OH/H-terminated Si(100)-(2×1), one OH and one H per dimer, with the OH groups all on one side of the row, etch step (*Si)2(*SiH)Si(OH) + HF(g) → (*Si)2SiF(OH) + *SiH2 (HF breaking the Si-Si dimer bond), 1.18 nm² cell | r2SCAN+rVV10 | r(Si–F) for the newly formed bond, product 1.61 Å | r(Si–H) for the newly formed bond, product 1.48 Å
α-cristobalite SiO2(101) with 4.9 single Si-OH groups per nm², etch step (*O)3SiF + HF(g) + H2O(g) → (*O)2SiF2 + *OH + H2O(g) (HF breaking the Si-O back bond, with H2O as the proton's relay; biaxially strained by +4%), 1.76 nm² cell | r2SCAN+rVV10 | r(Si–F) for the newly formed bond, product 1.58 Å | r(O–H) for the newly formed bond, product 0.96 Å